DFT results

We ran r2SCAN+rVV10 on La4IrNSe2 (P2/m) and found that its average net Bader charge per La atom is 1.60 e, its average net Bader charge per Ir atom is -1.86 e, its average net Bader charge per N atom is -1.83 e and its average net Bader charge per Se atom is -1.35 e.
We ran HSE06 on C<sub>13</sub>H<sub>8</sub>AgF<sub>3</sub>N<sub>2</sub>O<sub>3</sub>S<sub>2</sub> (P-1) and found that its computed lowest direct bandgap is 3.45 eV and its computed E<sub>g</sub> (with SOC) is 3.39 eV.